HfTiN$_2$ [P2/m], neutral $\mathrm{V_{Hf}}$ (site 2 of 2), 24 atoms per supercell / r²SCAN+rVV10 / average DOS within approximately ±0.4 eV of the Fermi level: 0.301 states/eV per atom
RuFe$_2$Co$_2$Ni [I4mm] / r2SCAN meta-GGA / average DOS within approximately ±0.4 eV of the Fermi level: 0.922 states/eV per atom / spin polarisation of the electronic states near the Fermi level: -35.50 % / highest spin moment of any atom: 2.894 μB
A15 Ta$_3$Sb / DFT (PBE) / average DOS within approximately ±0.4 eV of the Fermi level: 0.474 states/eV per atom
MgCd [P3m1], $\mathrm{In_{Cd}}$ (site 2 of 3), +1.5% equibiaxial strain parallel to (0001), In doping level 16.7% / r2SCAN meta-GGA / average DOS within approximately ±0.4 eV of the Fermi level: 0.365 states/eV per atom
Mg2SnCdSe4 [P4/mmm] / r²SCAN+D3(BJ) / average DOS within approximately ±0.4 eV of the Fermi level: 0.077 states/eV per atom
TaSiC$_2$ [P3m1] / DFT (PBEsol) (remark: doubtful: the average over energy may be far from the value at the Fermi level itself, and can even change the other way) / average DOS within approximately ±0.4 eV of the Fermi level: 0.241 states/eV per atom
GeSi$_4$C$_4$Sn [Cm] / optB86b-vdW (remark: doubtful) / average DOS within approximately ±0.4 eV of the Fermi level: 0.102 states/eV per atom
AgSe [F$\bar{4}$3m] / DFT (PBE) / average DOS within approximately ±0.4 eV of the Fermi level: 0.859 states/eV per atom
1T'-MoTe$_2$ / SCAN / average DOS within approximately ±0.4 eV of the Fermi level: 0.289 states/eV per atom
post-perovskite CaIrO$_3$ / DFT (PBEsol) / average DOS within approximately ±0.4 eV of the Fermi level: 0.503 states/eV per atom / spin polarisation of the electronic states near the Fermi level: -5.21 % / highest spin moment of any atom: 0.176 μB
NbMoS4 [C2/m] / DFT (PBE) (remark: doubtful) / average DOS within approximately ±0.4 eV of the Fermi level: 0.450 states/eV per atom
Ge$_5$C [P3m1], neutral $\mathrm{He_{i}}$, 24 atoms per supercell / r2SCAN meta-GGA / average DOS within approximately ±0.4 eV of the Fermi level: 0.086 states/eV per atom